Computed values

At the HSE06 on r2SCAN geometries level, interstitial H (charge 0; as H on metal; nearest metals Zn at 1.7 Å, In at 2.4 Å, Ga at 2.5 Å, Ga at 2.6 Å and In at 3.0 Å) in amorphous InGaZnO₄ quenched at 3 K/ps (remark: not checked against measurements; a learned potential made the glass; this form is never the stable one in HSE06) shows a standard deviation of the whole ESR pattern from In, Ga and H hyperfine splittings of 22.6 mT, a standard deviation of the whole ESR pattern from In, Ga and H hyperfine splittings (without the nucleus that adds most) of 13.3 mT and a participation ratio of the spin (as a share of a cell of about 170 atoms) of 0.029.